Simulation summary

At the vdW-DF2 level, a (110)-oriented surface of MnCs2Cl6 in No. 225 (thickness t = 14.3 Å) shows an IP of 7.1 eV. According to LDA, a sheet of SbSeCl in P3m1 (1 layer) (remark: doubtful) has an IP of 5.9 eV.